Simulation summary

[AM05] Ag2NiSn in Fm-3m, No. 225: enthalpy of formation = 0.1 eV atom⁻¹
[vdW-DF-C09] Re3MoO12 in P4/mmm, No. 123: enthalpy of formation = -2.0 eV atom⁻¹